| crystal | space group | case | method | remark | typical distance from O to the nearest O [Å] | typical distance from O to the nearest Si [Å] | typical distance from O to the nearest Mo [Å] | typical distance from Si to the nearest Si [Å] | typical distance from Si to the nearest Mo [Å] | typical distance from Mo to the nearest Mo [Å] |
|---|---|---|---|---|---|---|---|---|---|---|
| Mo3Si | Pm-3n | randomly placed interstitial O atoms, 12.0 per 100 lattice sites | DFT (PBEsol) | the interstitials may not be on their most stable site | 2.92 | 1.73 | 2.05 | 3.99 | 2.56 | 2.44 |